Computed values

crystal; case; method; remark; result
cyclo[CH(O)CH₂CH₂CHCHCH₂CH₂CH](ads) + O(ads) → cyclo[CCH₂CH₂CH(O)CHCH₂CH₂CH](ads) + OH(ads) on Ru(0001); -; r2SCAN+rVV10//rev-vdW-DF2; not checked against measurements; reaction energy (each species adsorbed separately) 0.31 eV
bare (111) facet of bixbyite-structured In₂O₃; reaction InCl3(PEt3)* + 3 H* (on O) → In vacancy holding 3 H + InCl3(PEt3)(g) at a top In atom (originally bonded to 5 O), 1.78 nm² cell; rev-vdW-DF2//r2SCAN+rVV10; "not checked against measurements; a state may be metastable; the last uptake includes an O atom's return to its site"; desorption energy of the etch product 2.40 eV
surface-bound CH₃CHCHN(CH₃)CH₃ on aluminum-terminated θ-CuAl₂(001); -; optB88-vdW//rev-vdW-DF2; the same calculation in rev-vdW-DF2 missed its lab check on binding energies; "harmonic free energy of adsorption at 10 Pa (200 °C) -0.17 eV; harmonic free energy of adsorption at 10 Pa (300 °C) 0.14 eV; harmonic free energy of adsorption at 10 Pa (400 °C) 0.45 eV"
amorphous InGaZnO4 of low density (4.75 g/cm³); "O atom (bonded to 1 In and 2 Ga; 2.60 Å from the defect) at an O vacancy holding one H (charge +1; as H on metal; the missing O was bonded to 1 In and 2 Ga; nearest metals In at 2.0 Å, Ga at 2.7 Å, Ga at 2.9 Å, Zn at 3.2 Å and Zn at 3.3 Å)"; r²SCAN; "not checked against measurements; a learned potential made the glass; includes a lasting rearrangement of the glass; without the cell's charged background, about 0.2 eV higher per unit of positive charge; with the core hole its sign may differ"; "initial-state O 1s binding-energy shift (relative to its element's mean in the defect-free film) 0.21 eV; initial-state O 1s binding-energy shift (relative to the same atom without the defect) 0.21 eV"
adsorbed molybdenum cluster of 4 atoms on the clean Ti-terminated TiN(111) surface; lowest form found, unreacted with the surface; GGA-PBEsol; "the same calculation in r2SCAN+rVV10 missed its lab check; includes a change of the slab's own moment; the program warned about an electronic state; the slab's magnetism may be an artefact"; "binding energy per atom against isolated adatoms (positive if bound) 1.01 eV; energy to detach one atom as an isolated adatom 1.51 eV"
bare Cu(111); "reaction Ru(EtCp)2 → C14H17Ru* + H* (by C-H scission; Ru(EtCp)2 = bis(ethylcyclopentadienyl)ruthenium) at a full inhibitor layer of HCOOH (bound by HCOOH → CHO2* + ½ H2; 6.7 per nm²), 1.48 nm² cell, gas at 10 Pa"; transition-state theory on r2SCAN+rVV10; "not checked against measurements; an unconfirmed saddle; the inhibitors move aside, over an unknown barrier; with estimated vibrations"; "Arrhenius activation energy of the reaction from the adsorbed state (250 °C) 2.43 eV; log10 of the prefactor of the reaction from the adsorbed state in s⁻¹ (250 °C) 13.9; log10 of the rate constant of the reaction from the adsorbed state in s⁻¹ (250 °C) -9.6; log10 of the reverse rate constant in s⁻¹ (250 °C) 3.6; log10 of the reaction probability per collision (250 °C) -19.4"
isolated neutral Nb–Bi atom pair; lowest electronic state found, relative to the separate atoms; scalar-relativistic CCSD(T); "not checked against measurements; lacks spin-orbit coupling, which matters here"; "interaction energy (1.1 Å apart) 198.5 eV; interaction energy (1.2 Å apart) 133.5 eV; interaction energy (1.3 Å apart) 90.81 eV; interaction energy (1.4 Å apart) 61.63 eV; interaction energy (1.6 Å apart) 27.36 eV; interaction energy (1.8 Å apart) 10.86 eV"
amorphous InGaZnO_x (In/Ga/Zn molar ratio 3/1/1); "O atom (bonded to 1 In and 2 Ga; 3.72 Å from the defect) at interstitial H (charge +1; as a hydroxyl; nearest metals In at 2.6 Å, Zn at 2.7 Å, In at 2.7 Å, Ga at 2.7 Å and In at 2.8 Å)"; LAK on r2SCAN geometries; "such values missed their lab check; a learned potential made the glass"; quadrupole coupling C_Q of ¹⁷O 3.46 MHz
2×1-reconstructed Si₀.₅Ge₀.₅(100) surface, one F per dimer atom; "etch step F(g) → F (on the site's own Si), with the surface's Si-Si parted (the first reaction of F• near the Si-Ge back bond of (*Ge)(*Si)SiF2; once the site has reacted with 1 F2), at a site where one Si atom starts bonded to F at 1.59, F at 1.59, Si at 2.34, Ge at 2.38 Å, 1.22 nm² cell"; HSE06-D3(BJ)//r2SCAN+rVV10; "not checked against measurements; one random arrangement of the alloy"; reaction energy (from the separated reactants to the product) -3.80 eV
the reaction CH2CCCCH2* → CH2CCCCH* + H* on Co/Si-terminated CoSi2(110); -; harmonic transition-state theory on r2SCAN+rVV10//rev-vdW-DF2; the same calculation in rev-vdW-DF2 missed its lab check on barriers; "log10 of the forward rate constant in s⁻¹ (200 °C) 8.0; log10 of the forward rate constant in s⁻¹ (300 °C) 8.8; log10 of the forward rate constant in s⁻¹ (400 °C) 9.4; log10 of the backward rate constant in s⁻¹ (300 °C, per site at unit coverages) 8.4; log10 of the reaction probability per collision from the gas (300 °C) 0.0"
interstitial H in amorphous In-Ga-Zn-O with an In:Ga:Zn atomic ratio of 1:4:1; 174-atom sample no. 6; r²SCAN; "a learned potential made the glass; the activation energy is too high, to judge by measurements"; long-range migration barrier from the deepest site (charge +1) 1.47 eV
sapphire (Al₂O₃); substitutional cadmium impurity at the aluminum site, with the pure elements as reservoirs; HSE; not checked against measurements; "formation energy with Fermi level in mid gap 6.28 eV; most stable charge with Fermi level in mid gap -1 e; formation energy with Fermi level at valence band top (charge -1) 10.34 eV"
CH₃CHNCH₃ adsorbate on a Sc/Si-terminated ScSi(010) slab (bulk axes c < a < b); -; detailed balance with unit sticking on optB88-vdW//rev-vdW-DF2; "the same calculation in rev-vdW-DF2 missed its lab check on binding energies; the program warned about an electronic state"; "log10 of the desorption rate constant in s⁻¹ (200 °C) -0.2; log10 of the desorption rate constant in s⁻¹ (300 °C) 2.9; log10 of the desorption rate constant in s⁻¹ (400 °C) 5.0"
Pt adatom on free-standing monolayer h-BN; -; HSE; "the conduction band edge is a weakly bound state; such values missed their lab check"; "transition level below conduction band (+1/0) 5.69 eV; transition level below conduction band (0/-1) 1.41 eV"
clean (110) surface of molybdenum; "reaction nPrCOOH → C4H7O* + O* + H* (in which further bonds part too; nPrCOOH = butanoic acid), 1.12 nm² cell, gas at 10 Pa"; transition-state theory on r2SCAN+rVV10; "this method missed its lab check on sticking probabilities; other bonds change too"; log10 of the reverse rate constant in s⁻¹ (250 °C) -16.5
InGaZnO4 (R3m) with Zr on 11.1% of the In sites (1.4×10²¹ cm⁻³); crystal with Ga and Zn in separate layers, periodic array of neutral dopants, at the undoped r2SCAN lattice, no spin-orbit coupling; TASK on r2SCAN geometries; not checked against measurements; "Fermi level above the conduction band edge (undoped host with as many electrons in rigid bands) 1.249 eV; density of states at the Fermi level (undoped host with as many electrons in rigid bands) 2.1e+21 per eV per cm³"